Calculated properties

When NdPdCl [P-3m1] (temperature: 300) is calculated with r2SCAN+rVV10, the lattice thermal conductivity along c at 300 K by the Boltzmann equation in r2SCAN is 0.53 W/(m K).

When tetragonal ZrGe2O6 [P42/mnm] (temperature: 300) is calculated with r2SCAN+rVV10, the lattice thermal conductivity along c at 300 K by the Boltzmann equation in r2SCAN is 11.06 W/(m K).

We ran r2SCAN+rVV10 on tetragonal ordered CdTe0.2S0.8 [I-4] (temperature: 300) and found that its lattice thermal conductivity along c at 300 K by the Boltzmann equation in r2SCAN is 4.26 W/(m K).

We ran r2SCAN+rVV10 on Cd2ZnS3 [Cmc21] (temperature: 300) and found that its lattice thermal conductivity along c at 300 K by the Boltzmann equation in r2SCAN is 8.46 W/(m K).

When tetragonal Zn2SiSe4 [I-4] (temperature: 300) is calculated with r²SCAN, the lattice thermal conductivity along c at 300 K by the Boltzmann equation in r2SCAN is 6.24 W/(m K).

When tetragonal ordered Mg0.5Hg0.5Se [I-42d] (temperature: 300) is calculated with r2SCAN+rVV10, the lattice thermal conductivity along c at 300 K by the Boltzmann equation in r2SCAN is 0.74 W/(m K).

We ran r²SCAN on orthorhombic HfO2 [Pbcn] (temperature: 300) and found that its lattice thermal conductivity along c at 300 K by the Boltzmann equation in r2SCAN is 15.15 W/(m K). In experiments on HfO2 (phase not stated), the thermal conductivity is 1.7 W/(m K) (typical insulator ceramic).

We ran r²SCAN on rhombohedral AlGaAsP [R3m] (temperature: 300) and found that its lattice thermal conductivity along c at 300 K by the Boltzmann equation in r2SCAN is 38.83 W/(m K).